SiMe3(NMe2) adsorbed on GaN(10-10), with one F on each top Ga and one H on each top N, coverage 1.01 per nm², intact by r2SCAN+rVV10 => shortest nonbonded distance from adsorbate H to surface Ga 3.08 Å